First-principles data

formula, space group, functional, electron band mass [m₀]
CaVO2(PO4), "P21/c, No. 14", r²SCAN, 19.00